Computed values

formula; space group; system; functional; remark; result
K adatom on free-standing monolayer InSe; -; -; HSE06; "a carrier spreads over the cell; such sites, shapes and spins missed their lab check"; "total magnetic moment (spin only) in charge state 0 1 μB; K–Se bond length to the nearest neighbor (q = 0) 3.29 angstrom; vertical height of K above the outermost atomic layer of the monolayer, charge state 0 2.31 angstrom; atomic charge of K by Bader partitioning, total charge 0 0.89 e"
tetragonal P42/nmc ZrO₂ with Co substituting 9.38% of the cation sites and charge-compensating vacancies on 4.69% of the O sites; -; cell and ions relaxed to zero stress, single Zr₂₉Co₃O₆₁ SQS cell; HSE06; "not checked against measurements; the tetragonal cell is distorted, and is tetragonal only on average"; orientationally averaged ε_∞ 4.63
AsGa; -; phosphorus substitutional on gallium (P_{Ga}), charge +1, spin 1/2, about C3v symmetry, nucleus: As with 1 P at 2.46 Å and 3 Ga at 2.48 to 2.49 Å, with the most spin, mean of 3 alike; HSE06; "the isotropic part lacks core polarization; in a test radical the isotropic part was over 25% off the all-electron value"; "isotropic part of the ⁷⁵As hyperfine interaction 247 MHz; axial component T of the As-75 hyperfine tensor (A∥ = a_iso + 2T) 51.8 MHz"
Ir(111)-(2×2) with 0.25 ML of O in fcc sites; -; "C atom (bonded to 3 H and N; one of 8 alike) of intact adsorbed Ti(NMe2)4, at a coverage of 0.98/nm²"; PBEsol ΔSCF on r2SCAN+rVV10 geometries; "its lab check passed, but had no case like this; partly dissociated, with a bond stretched by over 18%"; Fermi-referenced C 1s XPS binding energy calibrated to a single measured peak 284.54 eV
the product complex of the gas-phase ligand exchange SiBr4 + Al(CH3)3 → SiBr3CH3 + Al(CH3)2Br; -; singlet; r2SCAN-D4//ωB97X-D3(BJ); not checked against measurements; ΔH_298 with respect to the isolated reactants -140.7 kJ/mol
CHC(a) → CH(a) + C(a) on Mo(110) precovered with 6.2 × 10¹⁴ O atoms/cm²; -; lateral cell area: 1.12 nm²; r2SCAN+rVV10//rev-vdW-DF2; the same calculation in rev-vdW-DF2 missed its lab check on clean surfaces' barriers; "activation energy (E_a) relative to the adsorbed reactant state 1.48 eV; coverage-induced shift of the transition-state energy from its clean-surface value, both relative to the gas phase 0.87 eV"
e + PtCl(CO) → Cl + Pt(CO)+ + 2e (dissociative ionization, gas phase); -; -; B2GP-PLYP-D3(BJ)//ωB97X-D3(BJ); not checked against measurements; E_th (thermochemical, 0 K) 12.33 eV
polar o-phase (Pca21) HfO₂ (011) film with 12 layers of metal ions and vacuum on both sides; -; c-axis polarization, per 37 Å² cell: 1 extra OH⁻ on the positive side, 1 extra H⁺ on the negative side; r2SCAN+rVV10; not checked against measurements; "average bond length d_avg of O coordinated to 2 metal atoms at the surface with negative polarization charge 2.05 angstrom; avg. O Bader charge (bound to 2 cations, negative polar face) -1.31 e; average bond length d_avg of O coordinated to 3 metal atoms at the surface with negative polarization charge 2.11 angstrom; avg. O Bader charge (bound to 3 cations, negative polar face) -1.31 e; avg. OH–cation bond length (CN 2, negative polar face) 2.19 angstrom; mean Bader charge of μ_2-OH on the face at the negative end of the polarization -0.71 e"
AlN; -; hydrogen interstitial defect complexed with a native nitrogen interstitial (Hᵢ–Nᵢ), charge +1, spin 1/2, about C1 symmetry, nucleus: Al with 4 N at 1.85 to 1.87 Å, 1.85 Å from the atom with the most spin; PBEsol on HSE06 geometries; -; "²⁷Al quadrupolar coupling constant 6.37 MHz; local spin population from Voronoi analysis 0.001 electrons"
gas-phase dissociation tBuCHO⁺ → tBu + HCO⁺; -; parent molecule: 2,2-dimethylpropanal; ωB97M-V//ωB97X-D3(BJ); not checked against measurements; D(0 K) 2.24 eV
LaF₃(0001) facet; -; reaction La(HCOO)2* + F* + HCOOH(g) → La(HCOO)3* + HF(g) at a top La atom (originally bonded to 9 F), A = 1.33 nm² per surface cell; RPBE//r2SCAN+rVV10; not checked against measurements; reaction energy of the ligand's uptake 0.48 eV
SiH₂Cl₂ adsorbed on Cl-terminated Si(111), with one Cl on each top Si atom; -; coverage 0.87 × 10¹⁴ cm⁻², molecular state; RPBE-D3//r2SCAN+rVV10; not checked against measurements; energy of adsorption, negative when adsorption is favorable -0.23 eV
monoclinic ordered Ga₀.₁₂₅Al₀.₈₇₅N; Cm; germanium substitutional on aluminum (Ge_{Al}), ordered compound, not a random alloy, Wyckoff site 4b, 4 × N at d_avg = 1.89 Å; r2SCAN; this charge state isn't settled; "germanium Bader net charge at a total defect charge of +1 2.06 e; germanium Bader net charge at a total defect charge of -1 1.00 e"
bare (101̄0) face of GaN; -; "Cl atom (in Cl3Hf; bonded to Hf) of the adsorbed product of the step HfCl4 → HfCl3* + Cl*, at a coverage of 1.01/nm²"; PBEsol ΔSCF on r2SCAN+rVV10 geometries; "its lab check passed, but had no case like this; the product may have lower forms"; E_B(Cl 2p3/2) (adsorbate-free surface E_vac = 0, calibrated to one experimental line) 204.31 eV
gas-phase dissociation ZnMe(SH) → Zn(SH) + CH3; -; -; PBE0-D3(BJ)//ωB97X-D3(BJ); not checked against measurements; 0 K bond dissociation energy 3.02 eV
gas-phase negative ion formation via e⁻ + (CH₂SiH₃)₂ → SiH₃CHCH₂SiH₃⁻ + H; -; parent molecule: 1,4-disilabutane; r2SCAN-D4//ωB97X-D3(BJ); not checked against measurements; E_th (thermochemical, 0 K) 2.89 eV
Al; Fm-3m; Hf on Al's site at the 1/2⟨110⟩ 60° dislocation, Burgers vector 1/2⟨110⟩, line along ⟨110⟩, glide plane (111), one defect per 8.5 Å of line; r2SCAN on PBEsol geometries; this method missed its lab check; defect–dislocation binding energy, positive for attraction 0.27 eV
one Rh atom on free-standing monolayer 1H-WS2 with one W vacancy; -; where it lands; r2SCAN+rVV10; -; "q_Bader(Rh) 0.40 e; Hirshfeld spin moment of Rh 0.62 μB; net magnetic moment (spin) 1 μB; d_min(Rh–S) 2.19 angstrom"
amorphous Ga₂O₃ (a-Ga₂O₃); -; "Ga atom (bonded to 5 O; 3.84 Å from the defect) at an O vacancy (charge +2; the missing O was bonded to 3 Ga; nearest metals Ga at 1.8 Å, Ga at 2.2 Å, Ga at 2.4 Å, Ga at 2.4 Å and Ga at 3.2 Å)"; LAK on r2SCAN geometries; "such values missed their lab check; a learned potential made the glass; includes a lasting rearrangement of the glass"; ⁷¹Ga quadrupole coupling constant (C_Q) 5.8 MHz
near-interface trivalent silicon (two N back bonds, one O back bond), Si₄O₅N₂ on Si(001); -; 1.9 Å into the amorphous Si4O5N2 from interface 1, total charge +1, reaction: Si-H + H on an anion → bare Si + H2; r2SCAN + transition-state theory with a kT/h prefactor; "one path at one site in one model; the bonds that change differ from those named; the reactants have a lower arrangement; not checked against measurements"; "base-10 logarithm of the zero-point-corrected forward rate in s⁻¹ at 125 °C 4.5; base-10 logarithm of the zero-point-corrected forward rate in s⁻¹ at 400 °C 8.2"
the reaction W(C2H5)F4* → WF4* + C2H5* on W(110); -; -; r2SCAN+rVV10//rev-vdW-DF2; this method puts whole depositions too far uphill; reaction energy with each species adsorbed separately -0.85 eV
Mn–As pair (neutral atoms, isolated); -; lowest state identified, atoms colliding head-on, vs. initial relative kinetic energy; scalar-relativistic LDA; not checked against measurements; "apsis of the collision at 1 eV 1.658 angstrom; apsis of the collision at 3 eV 1.586 angstrom; apsis of the collision at 10 eV 1.441 angstrom; apsis of the collision at 30 eV 1.247 angstrom; apsis of the collision at 100 eV 0.999 angstrom; apsis of the collision at 300 eV 0.775 angstrom"
atomic N adsorbed on a free monolayer of h-BN; -; surface coverage 0.74 /nm²; r2SCAN+rVV10; -; "net Bader charge of the adsorbate -0.66 e; shift in the local vacuum level above the surface upon adsorption 0.29 eV; magnitude of the net Hirshfeld spin moment on the adsorbate 0.79 μB"
[Cu(C₅H₅N)(H₂O)₂]+ (solvent: water); -; "distorted T-shaped, singlet, ligand bound by 1 ring N; ligand, in any protonation state: pyridine"; ωB97M-V/SMD//B3LYP-D4 with no outer waters; -; "Cu-N(ring) bond order (Wiberg) 0.26; min. Cu–O(aqua) Wiberg bond order (WBO) 0.07; largest Cu–water Wiberg bond order 0.16"
orthorhombic B₆Ta₅; Cmmm; r2SCAN-relaxed structure, a < c < b; r2SCAN + spin-orbit coupling; -; Sharvin conductance per unit area through the (111) plane 0.549 ×10¹⁵ S/m²
Cr–Cu pair (neutral atoms, isolated); -; lowest state identified, atoms colliding head-on, vs. initial relative kinetic energy; scalar-relativistic CCSD(T); not checked against measurements; "apsis of the collision at 300 eV 0.720 angstrom; apsis of the collision at 1000 eV 0.520 angstrom; apsis of the collision at 3000 eV 0.3648 angstrom"
beta-Si3N4; P63/m; vacancy of N next to a vacancy of Si, charge -1, on the N site with 3 Si at 1.73 Å and the N site with 3 Si at 1.73 to 1.74 Å, atom: Si with 3 N at 1.76 to 1.78 Å, 1.6 Å from the defect; r2SCAN; the vacancy's electrons may be shared out unevenly; "ground-state q_Bader(Si) 2.23 e; change in Si Bader charge relative to the perfect crystal -0.85 e"
fully strained (unrelaxed in-plane) epitaxial Ni layer on Ag(111); -; -; RPBE; the same calculation in r2SCAN+rVV10 missed its lab check on wetting; "energy change per atom on transferring metal from its unstrained bulk to monolayer 1 (negative when it wets) 1.12 eV; formation energy per atom of monolayer 2 relative to the unstrained bulk metal 0.29 eV; formation energy per atom of monolayer 3 relative to the unstrained bulk metal 0.47 eV; formation energy of the first monolayer per unit area, from the bulk metal and the bare substrate 2.33 J/m2; −E_ads per atom for the first monolayer, relative to free atoms (positive = bound) 3.01 eV; overlayer-to-subsurface energy difference per atom, E_sub − E_surf, for the first ML capped by one substrate layer -0.43 eV"
electron-induced heterolytic dissociation Ru(C₂H₄)(CO)₄ → Ru(C₂H₄)(CO)₃⁻ + CO⁺ in the gas phase; -; -; ωB97M-V//ωB97X-D3(BJ); not checked against measurements; E_th (thermochemical, 0 K) 14.09 eV
TiNiSi-type LaPdSn; -; after r2SCAN structural relaxation, unit cell with b < a < c; r2SCAN + spin-orbit coupling + Boltzmann transport with a constant mean free path; the same calculation in r2SCAN missed its lab check; "single-band carrier concentration at 295 K from the absolute value of the mean R_H 4.76 ×10²² cm⁻³; Hall mobility at 295 K divided by the mean free path in nm 0.623 cm²/Vs"
α-Al₂O₃ (0001) (hydroxylated, bridging OH: 15.3 nm⁻²); -; "surface O atom (bonded to H and 2 Al, and to B of the adsorbate; donating 2 H bonds to O; 0.2 Å above the adsorbate-free surface's top heavy atom) beside intact adsorbed BF3, at a coverage of 0.73/nm²"; r2SCAN+rVV10; -; "oxygen–hydrogen bond length 0.99 angstrom; minimum O–Al bond length 1.93 angstrom; max. O-Al bond distance 2.26 angstrom; r(O_surf–B_ads) 1.54 angstrom; minimum d(H···A) for hydrogen bonds donated to O 1.92 angstrom"
step in which adsorbed CH₃CHC and adsorbed O react to give adsorbed CH₂CHC and adsorbed OH on Co(0001); -; -; rev-vdW-DF2; not checked against measurements; reaction energy with each species adsorbed separately 0.25 eV